1. monoclinic ZrO2 (P21/c), Ge on Zr's site next to Ge on Zr's site, charge 0: r2SCAN O Bader charge (one atom, 1.2 Å from the defect center) -1.29 e, O Bader charge (one atom, 2.0 Å from the defect center) -1.30 e, O Bader charge (one atom, 2.1 Å from the defect center) -1.29 e, O Bader charge (one atom, 2.3 Å from the defect center) -1.29 e, O Bader charge (one atom, 2.7 Å from the defect center) -1.32 e, O Bader charge (one atom, 2.8 Å from the defect center) -1.34 e
2. hydroxylated (0001) slab of hexagonal La$_{2}$O$_{3}$ (OH coverage: 10.0 nm⁻²), O atom (bonded to H and C, and to La of the surface; accepting 2 H bonds from O, donating an H bond to O) of intact adsorbed iPrOH, coverage 0.83 per nm²: r²SCAN on r²SCAN+rVV10 geometries (remark: one of several forms of this termination; the surface is metastable, as it has a lower form; a little less sure, as it converged slowly) final-state partial charge on O from Bader analysis, including the charge of the core hole -0.75 e, Bader electrons gained by the adsorbate upon core-hole creation (overestimates the charge transfer) 0.18
3. hydroxylated β-Ga2O3(010), with 5.8 terminal OH and 5.8 bridging OH per nm², surface O atom (bonded to H and Ga, and to Zr of the adsorbate; 0.3 Å below the adsorbate-free surface's top heavy atom) beside the adsorbed product of the step O-H* + Zr(NMe2)4 → O-Zr(NMe2)3* + HNMe2, coverage 0.73 per nm²: r²SCAN on r²SCAN+rVV10 geometries (remark: the product may have lower forms) Q$_{Bader}$ of O (ground state) -1.31 e, final-state partial charge on O from Bader analysis, including the charge of the core hole -0.81 e
4. cubic yttrium oxide, hafnium-silicon pair (Hf$_{\mathrm{Y}}$–Si$_{\mathrm{Y}}$), charge -2, on the Y site with 6 O at 2.25 to 2.33 Å and the Y site with 6 O at 2.28 Å, atom: O with 1 Hf at 1.95 Å and 2 Y at 2.19 to 2.34 Å, 2.0 Å from the defect: r2SCAN QTAIM atomic charge of O in the ground state -1.36 e, defect-induced change in the Bader charge on oxygen 0.11 e